First-principles data

| compound | space group | case | method | result |
|---|---|---|---|---|
| Ba2SrPbPt2O6 | Cm, monoclinic | +0.8% biaxial strain in the (010) plane | HSE | calculated smallest direct gap 2.130 eV; energy relative to the unstrained cell 1.166 meV/atom; mean in-plane stress, positive in tension 1.380 GPa |
| Al4CO4 | Cmc2_1, orthorhombic | - | r²SCAN | calculated smallest direct gap 4.483 eV |
| beta-Ge3N4 | - | +3.6% shear strain between [1-100] and [11-20] | revTPSS | calculated smallest direct gap 2.228 eV |
| Mg2CuGaSe4 (magnesium copper gallium selenide) | I-42m, tetragonal | - | DSH | calculated smallest direct gap 2.981 eV |